Simulation summary

We ran DFT (r2SCAN) on Ba2Ca3AuSb3 [P63/mcm] (no spin) and found that its theoretical band gap is 0.00 eV.
When B20 OsSi is calculated with hybrid DFT (HSE06), the theoretical band gap is 1.14 eV. Experimentally, it has a band gap of 0.34 eV (direct).
When Ba2ScAlTe4Se [Cmc21] is calculated with r²SCAN+rVV10, the volume is 33.6 Å3/atom.
We ran DFT (r2SCAN) on KLiO [P4/nmm] and found that its net magnetic moment μ is 0.00 μB per atom.